DFT results

When FeSc4Al3O12 [P-6m2] is calculated with DFT-HSE06, the ΔHf is -3.25 eV atom⁻¹.
When Rh₂Fe₂O₅F₃ [Amm2, orthorhombic] is calculated with r2SCAN+U, the ΔHf is -1.56 eV atom⁻¹.